InGaZnO4 (indium gallium zinc oxide) (space group P2/m) (Ga and Zn ordered in rows, atom: O with 1 Ga at 1.94 Å and 3 In at 2.21 to 2.23 Å) was studied in r2SCAN ΔSCF (remark: such values missed their lab check), where its core-level O 1s binding-energy shift (relative to the mean over O's sites in the perfect crystal) equals -0.10 eV.